H$_2$La$_2$SeTe (P$\bar{6}$m2) by GGA-PBEsol → calculated minimum direct energy gap 1.575 eV
F$_2$N$_2$Zn (C2/m) by vdW-DF2 → calculated minimum direct energy gap 4.453 eV
BrMg$_2$N (R$\bar{3}$m) by LDA → calculated minimum direct energy gap 2.205 eV
N$_2$SrZr (R$\bar{3}$m), +3.6% biaxial strain in the (0001) plane, other dimensions held by r²SCAN → calculated minimum direct energy gap 1.168 eV